DFT results

When Ti2Rh (001) (space group Cmcm) (10.9-Å-thick slab) is calculated with DFT-HSE06 (remark: doubtful: it includes the strain energy of another functional's geometry), the γ_surf is 2.10 J m-2.